DFT results

Calculations on an O atom (bonded to 5 In; to 4 In without the defect; 3.92 Å from the defect) at interstitial H (charge -1; as a hydroxyl; nearest metals In at 2.6 Å, In at 2.6 Å, In at 2.7 Å, Zn at 2.9 Å and In at 2.9 Å) in amorphous ternary oxide containing indium and zinc in a mole ratio of 5 to 1 with HSE06 on r2SCAN geometries (remark: such values missed their lab check; a learned potential made the glass; it may ionize in a larger cell; metals trap two of the electrons, and in HSE06 such forms are almost never as stable as charge +1; includes a lasting rearrangement of the glass) yield a quadrupole coupling C_Q of ¹⁷O of 2.51 MHz. Calculations on an O atom (bonded to 2 Ga and 2 Zn; to 2 Ga and 1 Zn without the defect; 3.00 Å from the defect) at interstitial H (charge -1; as H on metal; nearest metals Ga at 1.6 Å, Ga at 2.7 Å, Zn at 2.8 Å, Zn at 3.0 Å and Ga at 3.0 Å) in amorphous ternary oxide containing gallium and zinc in a mole ratio of 2 to 1 with r2SCAN meta-GGA (remark: such values missed their lab check; a learned potential made the glass; usually not the lowest form at this charge; includes a lasting rearrangement of the glass) yield a quadrupole coupling C_Q of ¹⁷O of -2.06 MHz and a field-gradient asymmetry η of 0.47. Calculations on an O atom (bonded to 3 Ga; 3.65 Å from the defect) at an O vacancy (charge 0; the missing O was bonded to 3 Ga; nearest metals Ga at 2.1 Å, Ga at 2.1 Å, Ga at 2.3 Å, Ga at 3.0 Å and Ga at 3.2 Å) in amorphous Ga2O3 with HSE06 on r2SCAN geometries (remark: such values missed their lab check; a learned potential made the glass) yield a quadrupole coupling C_Q of ¹⁷O of 4.78 MHz. Calculations on an O atom (bonded to 1 In, 1 Ga and 1 Zn; 2.65 Å from the defect) at an O vacancy (charge 0; the missing O was bonded to 2 In, 1 Ga and 1 Zn; nearest metals Zn at 1.7 Å, Ga at 2.0 Å, In at 2.4 Å, In at 2.6 Å and Ga at 3.2 Å) in amorphous In-Ga-Zn oxide (In:Ga:Zn = 4:1:1) with HSE06 on r2SCAN geometries (remark: such values missed their lab check; a learned potential made the glass) yield a quadrupole coupling C_Q of ¹⁷O of 5.93 MHz. Calculations on an O atom (bonded to 2 In and 2 Zn; 3.53 Å from the defect) at interstitial H (charge +1; as a hydroxyl; nearest metals Zn at 2.3 Å, Zn at 2.4 Å, Zn at 2.5 Å, Zn at 2.8 Å and In at 3.3 Å) in amorphous ternary oxide containing indium and zinc in a mole ratio of 1 to 3 with r2SCAN meta-GGA (remark: such values missed their lab check; a learned potential made the glass; includes a lasting rearrangement of the glass) yield a quadrupole coupling C_Q of ¹⁷O of 2.88 MHz and a field-gradient asymmetry η of 0.70. With r2SCAN meta-GGA, we obtain for an O atom (bonded to 4 Zn; 3.34 Å from the defect) at an O vacancy with one H 2.2 Å away (charge -1; as H on metal; the missing O was bonded to 2 In and 1 Zn; the metals nearest to the vacant site are Zn at 1.7 Å, In at 1.7 Å, In at 1.9 Å, Zn at 3.1 Å and Zn at 3.5 Å) in amorphous In-Zn oxide (In:Zn = 1:1) (remark: such values missed their lab check; a learned potential made the glass; it may ionize in a larger cell; metals trap two of the electrons, and in HSE06 such forms are almost never as stable as charge +1) a quadrupole coupling C_Q of ¹⁷O of 1.60 MHz and a field-gradient asymmetry η of 0.42. Calculations on an O atom (bonded to 1 In, 1 Ga and 2 Zn; 2.81 Å from the defect) at an O vacancy (charge 0; the missing O was bonded to 2 In, 1 Ga and 1 Zn; nearest metals Ga at 1.6 Å, In at 1.9 Å, Zn at 2.3 Å, In at 2.7 Å and Ga at 3.0 Å) in amorphous InGaZnO_x (In/Ga/Zn molar ratio 1/1/2) with HSE06 on r2SCAN geometries (remark: such values missed their lab check; a learned potential made the glass; includes a lasting rearrangement of the glass) yield a quadrupole coupling C_Q of ¹⁷O of 2.26 MHz. Calculations on an O atom (bonded to 4 In; 3.93 Å from the defect) at interstitial H (charge -1; as H on metal; nearest metals In at 2.1 Å, In at 2.2 Å, In at 2.4 Å, In at 2.5 Å and In at 3.2 Å) in amorphous In2O3 with r2SCAN meta-GGA (remark: such values missed their lab check; a learned potential made the glass; usually not the lowest form at this charge; includes a lasting rearrangement of the glass; the sign means little, as η is near 1) yield a quadrupole coupling C_Q of ¹⁷O of -2.39 MHz and a field-gradient asymmetry η of 0.93. Calculations on an O atom (bonded to 3 Ga at 1.86 to 1.96 Å) in amorphous In-Ga oxide (In:Ga = 1:2) (defect-free, quenched sample 8) with r2SCAN with semicore states (remark: such values missed their lab check; a learned potential made the glass) yield a quadrupole coupling C_Q of ¹⁷O of 4.01 MHz. With r2SCAN with semicore states, we obtain for an O atom (bonded to 2 In and 1 Zn at 1.94 to 2.22 Å) in amorphous InGaZnO_x (In/Ga/Zn molar ratio 5/1/6) (defect-free, quenched sample 7) (remark: such values missed their lab check; a learned potential made the glass; the sign means little, as η is near 1) a quadrupole coupling C_Q of ¹⁷O of 2.52 MHz. With r2SCAN with semicore states, we obtain for an O atom (bonded to 4 In at 2.16 to 2.32 Å) in amorphous In-Ga-Zn oxide (In:Ga:Zn = 3:2:1) (defect-free, quenched sample 8) (remark: such values missed their lab check; a learned potential made the glass; the sign means little, as η is near 1) a quadrupole coupling C_Q of ¹⁷O of 2.90 MHz. With r2SCAN meta-GGA, we obtain for an O atom (bonded to 2 In and 1 Zn; 3.55 Å from the defect) at interstitial H (charge +1; as a hydroxyl; nearest metals Ga at 2.4 Å, Zn at 2.4 Å, Zn at 2.7 Å, In at 3.0 Å and In at 3.2 Å) in amorphous InGaZnO_x (In/Ga/Zn molar ratio 3/1/1) (remark: such values missed their lab check; a learned potential made the glass; the sign means little, as η is near 1) a quadrupole coupling C_Q of ¹⁷O of 4.66 MHz and a field-gradient asymmetry η of 0.92. Calculations on an O atom (bonded to 2 In and 2 Zn; 3.90 Å from the defect) at interstitial H (charge +1; as a hydroxyl; nearest metals Zn at 2.4 Å, Zn at 2.4 Å, Zn at 2.5 Å, In at 2.7 Å and Zn at 2.7 Å) in amorphous ternary oxide containing indium and zinc in a mole ratio of 1 to 5 with r2SCAN meta-GGA (remark: such values missed their lab check; a learned potential made the glass) yield a quadrupole coupling C_Q of ¹⁷O of 4.73 MHz and a field-gradient asymmetry η of 0.55. Calculations on an O atom (bonded to 3 Ga; 2.70 Å from the defect) at interstitial H (charge -1; as H on metal; nearest metals Ga at 1.5 Å, Zn at 2.0 Å, Ga at 3.0 Å, Ga at 3.3 Å and Ga at 3.3 Å) in amorphous ternary oxide containing gallium and zinc in a mole ratio of 5 to 1 with HSE06 on r2SCAN geometries (remark: such values missed their lab check; a learned potential made the glass; usually not the lowest form at this charge; includes a lasting rearrangement of the glass) yield a quadrupole coupling C_Q of ¹⁷O of 6.67 MHz. With HSE06 on r2SCAN geometries, we obtain for an O atom (bonded to 1 In and 2 Ga; 2.45 Å from the defect) at an O vacancy (charge 0; the missing O was bonded to 1 In and 2 Ga; nearest metals Ga at 1.6 Å, In at 1.9 Å, Ga at 2.4 Å, Zn at 2.8 Å and In at 3.6 Å) in amorphous In-Ga-Zn oxide (In:Ga:Zn = 1:2:1) (remark: such values missed their lab check; a learned potential made the glass) a quadrupole coupling C_Q of ¹⁷O of 6.66 MHz. With r2SCAN meta-GGA, we obtain for an O atom (of a hydroxyl; neighbours Ga at 1.89 Å (which has 4 O), Ga at 1.90 Å (4 O); H at 1.018 Å; 1.02 Å from the defect) at interstitial H (charge +1; as a hydroxyl; nearest metals Ga at 2.3 Å, Ga at 2.5 Å, Ga at 2.6 Å, Ga at 3.0 Å and Ga at 3.2 Å) in amorphous In-Ga oxide (In:Ga = 1:5) (remark: such values missed their lab check; a learned potential made the glass) a quadrupole coupling C_Q of ¹⁷O of 6.47 MHz and a field-gradient asymmetry η of 0.31. With r2SCAN meta-GGA, we obtain for an O atom (bonded to 1 In, 1 Ga and 2 Zn; 3.70 Å from the defect) at an O vacancy (charge +2; the missing O was bonded to 1 Ga and 2 Zn; nearest metals Zn at 2.3 Å, Zn at 2.4 Å, Zn at 2.9 Å, Ga at 3.0 Å and Ga at 3.1 Å) in amorphous InGaZnO_x (In/Ga/Zn molar ratio 1/3/6) (remark: such values missed their lab check; a learned potential made the glass; includes a lasting rearrangement of the glass; the sign means little, as η is near 1) a quadrupole coupling C_Q of ¹⁷O of -1.97 MHz and a field-gradient asymmetry η of 0.99. With LAK on r2SCAN geometries, we obtain for an O atom (bonded to 1 In and 2 Ga; 3.36 Å from the defect) at interstitial H (charge +1; as a hydroxyl; nearest metals In at 2.4 Å, In at 2.4 Å, In at 2.7 Å, Ga at 2.7 Å and Ga at 2.9 Å) in amorphous ternary oxide containing indium and gallium in a mole ratio of 2 to 1 (remark: such values missed their lab check; a learned potential made the glass) a quadrupole coupling C_Q of ¹⁷O of 5.17 MHz. With HSE06 on r2SCAN geometries, we obtain for an O atom (bonded to 4 Zn; 3.05 Å from the defect) at an O vacancy (charge 0; the missing O was bonded to 5 Zn; nearest metals Zn at 1.9 Å, Zn at 2.0 Å, Zn at 2.1 Å, Zn at 2.4 Å and Zn at 2.6 Å) in amorphous ternary oxide containing gallium and zinc in a mole ratio of 1 to 5 (remark: such values missed their lab check; a learned potential made the glass) a quadrupole coupling C_Q of ¹⁷O of -2.68 MHz. Calculations on an O atom (bonded to 2 In and 2 Zn; 3.97 Å from the defect) at an O vacancy holding one H (charge -1; as H on metal; the missing O was bonded to 2 In and 1 Ga; nearest metals In at 2.0 Å, In at 2.1 Å, Ga at 2.1 Å, Zn at 2.7 Å and Zn at 3.2 Å) in amorphous In-Ga-Zn oxide (In:Ga:Zn = 2:1:1) with r2SCAN meta-GGA (remark: such values missed their lab check; a learned potential made the glass; it may ionize in a larger cell; metals trap two of the electrons, and in HSE06 such forms are almost never as stable as charge +1) yield a quadrupole coupling C_Q of ¹⁷O of -4.02 MHz and a field-gradient asymmetry η of 0.69. Calculations on an O atom (bonded to 2 In and 1 Ga; to 3 In and 1 Ga without the defect; 3.08 Å from the defect) at an O vacancy with one H 2.3 Å away (charge -1; as H on metal; the missing O was bonded to 4 In; the metals nearest to the vacant site are Ga at 1.6 Å, In at 2.2 Å, In at 2.3 Å, In at 2.6 Å and In at 3.7 Å) in amorphous ternary oxide containing indium and gallium in a mole ratio of 3 to 1 with r2SCAN meta-GGA (remark: such values missed their lab check; a learned potential made the glass; it may ionize in a larger cell; metals trap two of the electrons, and in HSE06 such forms are almost never as stable as charge +1) yield a quadrupole coupling C_Q of ¹⁷O of 3.54 MHz and a field-gradient asymmetry η of 0.47. With LAK on r2SCAN geometries, we obtain for an O atom (bonded to 3 In and 1 Ga; 3.25 Å from the defect) at an O vacancy holding one H (charge +1; as H on metal; the missing O was bonded to 2 In and 2 Ga; nearest metals Ga at 2.1 Å, In at 2.2 Å, Ga at 2.4 Å, In at 2.9 Å and In at 3.4 Å) in amorphous ternary oxide containing indium and gallium in a mole ratio of 1 to 1 (remark: such values missed their lab check; a learned potential made the glass; the structure isn't a minimum in HSE06) a quadrupole coupling C_Q of ¹⁷O of 2.57 MHz. With HSE06 on r2SCAN geometries, we obtain for an O atom (bonded to 3 Zn; 3.05 Å from the defect) at an O vacancy holding two H (charge +2; as one H on metal and a hydroxyl; the missing O was bonded to 1 Ga and 3 Zn; nearest metals Zn at 1.7 Å, Zn at 2.0 Å, Zn at 2.9 Å, Ga at 3.0 Å and Zn at 3.1 Å) in amorphous ternary oxide containing gallium and zinc in a mole ratio of 1 to 2 (remark: such values missed their lab check; a learned potential made the glass; includes a lasting rearrangement of the glass; the sign means little, as η is near 1) a quadrupole coupling C_Q of ¹⁷O of 4.25 MHz. With LAK on r2SCAN geometries, we obtain for an O atom (bonded to 2 Ga; 2.91 Å from the defect) at an O vacancy (charge 0; the missing O was bonded to 2 Ga and 1 Zn; nearest metals Ga at 1.5 Å, Ga at 1.6 Å, Zn at 2.7 Å, Ga at 3.0 Å and Ga at 3.5 Å) in amorphous In-Ga-Zn oxide (In:Ga:Zn = 1:4:1) (remark: such values missed their lab check; a learned potential made the glass) a quadrupole coupling C_Q of ¹⁷O of -4.59 MHz. With r2SCAN meta-GGA, we obtain for an O atom (bonded to 2 In and 1 Ga; to 2 In, 1 Ga and 1 Zn without the defect; 2.51 Å from the defect) at an O vacancy (charge +2; the missing O was bonded to 4 In; nearest metals In at 2.3 Å, In at 2.5 Å, In at 2.6 Å, Zn at 3.2 Å and In at 3.4 Å) in amorphous InGaZnO_x (In/Ga/Zn molar ratio 4/2/3) (remark: such values missed their lab check; a learned potential made the glass) a quadrupole coupling C_Q of ¹⁷O of 5.02 MHz and a field-gradient asymmetry η of 0.30. With LAK on r2SCAN geometries, we obtain for an O atom (bonded to 4 In at 2.19 to 2.29 Å) in amorphous In-Zn oxide (In:Zn = 2:1) (defect-free, quenched sample 7) (remark: such values missed their lab check; a learned potential made the glass) a quadrupole coupling C_Q of ¹⁷O of -1.85 MHz. Calculations on an O atom (bonded to 2 In and 1 Ga; to 2 In, 1 Ga and 1 Zn without the defect; 2.74 Å from the defect) at an O vacancy holding one H (charge +1; as H on metal; the missing O was bonded to 2 In and 2 Zn; nearest metals Zn at 1.9 Å, In at 2.0 Å, Zn at 2.3 Å, In at 2.4 Å and Ga at 3.4 Å) in amorphous InGaZnO4 quenched at 3 K/ps with HSE06 on r2SCAN geometries (remark: such values missed their lab check; a learned potential made the glass) yield a quadrupole coupling C_Q of ¹⁷O of -4.18 MHz. With HSE06 on r2SCAN geometries, we obtain for an O atom (bonded to 2 In and 1 Zn; to 2 In, 1 Ga and 1 Zn without the defect; 3.52 Å from the defect) at interstitial H (charge +1; as a hydroxyl; nearest metals In at 2.6 Å, In at 2.7 Å, Ga at 2.7 Å, In at 2.8 Å and In at 3.0 Å) in amorphous InGaZnO_x (In/Ga/Zn molar ratio 2/1/2) (remark: such values missed their lab check; a learned potential made the glass) a quadrupole coupling C_Q of ¹⁷O of 3.88 MHz. With LAK on r2SCAN geometries, we obtain for an O atom (bonded to 1 In and 2 Ga; 2.54 Å from the defect) at interstitial H (charge -1; as a hydroxyl; nearest metals Ga at 2.5 Å, In at 2.7 Å, Ga at 2.9 Å, In at 2.9 Å and Ga at 3.1 Å) in amorphous InGaZnO_x (In/Ga/Zn molar ratio 2/3/1) (remark: such values missed their lab check; a learned potential made the glass; metals trap two of the electrons, and in HSE06 such forms are almost never as stable as charge +1) a quadrupole coupling C_Q of ¹⁷O of 3.91 MHz. With LAK on r2SCAN geometries, we obtain for an O atom (bonded to 2 In and 2 Zn; 2.98 Å from the defect) at interstitial H (charge -1; as H on metal; nearest metals In at 1.9 Å, Zn at 2.0 Å, In at 2.2 Å, In at 3.2 Å and In at 3.2 Å) in amorphous ternary oxide containing indium and zinc in a mole ratio of 1 to 2 (remark: such values missed their lab check; a learned potential made the glass; usually not the lowest form at this charge) a quadrupole coupling C_Q of ¹⁷O of 1.94 MHz. Calculations on an O atom (bonded to 1 In and 3 Zn; 2.73 Å from the defect) at an O vacancy holding two H (charge +2; as one H on metal and a hydroxyl; the missing O was bonded to 3 In and 1 Zn; nearest metals In at 2.1 Å, In at 2.1 Å, Zn at 2.5 Å, In at 2.6 Å and Zn at 3.2 Å) in amorphous InGaZnO_x (In/Ga/Zn molar ratio 2/1/3) with HSE06 on r2SCAN geometries (remark: such values missed their lab check; a learned potential made the glass) yield a quadrupole coupling C_Q of ¹⁷O of -0.81 MHz.